DFT results

| Compound | Symmetry | Case | Theory | Surface energy [J/m²] |
|---|---|---|---|---|
| YScAs(001) surface | P4/nmm, #129 | 15.5 Å thin film | PET-MAD-S 1.6 (machine-learned potential) | 0.91 |